First-principles data

r2SCAN run on CaAg2GaS4 (I-42m), (100) surface, 13.6 Å film finished: computed band-gap energy = 0.00 eV